With WC, we obtain for orthorhombic Ta2WMoP4 [Pmm2] a DOS within ~0.2 eV of E_F of 0.389 states/eV per atom.

With HSE06 hybrid DFT, we obtain for Mo5Al [Cmmm] (on the lattice of Ta5Al) a DOS within ~0.2 eV of E_F of 0.760 states/eV per atom.

With HSE12s, we obtain for ZrRh2Au [P4/mmm] (on the lattice of ZrRh2Cu) a DOS within ~0.2 eV of E_F of 0.625 states/eV per atom and an average Fermi velocity of 4.159 10⁵ m/s.

With r2SCAN meta-GGA, we obtain for orthorhombic SnSi3 [Pmma] (-2% uniaxial strain along [001]) a DOS within ~0.2 eV of E_F of 0.091 states/eV per atom, a strain-induced change in total energy of 2.971 meV per atom and a uniaxial stress (tension positive) of -2.010 GPa.